{"formula": "γ-MnS", "sg": "No. 186", "xc": "r2SCAN+rVV10", "calculated density [g/cm3]": 3.43, "decomposition energy (negative if stable) [meV atom⁻¹]": 8, "energy of cohesion [eV atom⁻¹]": 4.37, "measured": "density = 3.248 g/cm³ (wurtzite); MnS (Fm-3m): cohesive energy = 773 kJ/mol (heats of formation)"}
{"formula": "Ca1 F6 Na1 Y1", "sg": "No. 44", "xc": "r²SCAN", "calculated density [g/cm3]": 3.71, "decomposition energy (negative if stable) [meV atom⁻¹]": 25, "energy of cohesion [eV atom⁻¹]": 5.47}